{"formula": "Ga3AlPSb3", "sg": "Pmm2, orthorhombic", "xc": "r²SCAN", "average electron effective mass [m₀]": 0.15}
{"formula": "AlSiP", "sg": "R3m, rhombohedral", "case": "+1.5% biaxial strain in the (11-20) plane", "xc": "r²SCAN", "cell volume per atom [Å³ per atom]": 20.9}